{"compound": "SrPdIn4", "space_group": "Cmcm", "system": "dilute As dopant", "method": "r2SCAN", "remark": "it replaces In; with a chemical potential of -0.16 eV for the replaced atom", "heat of solution ΔH_sol from the pure element [eV]": -0.06}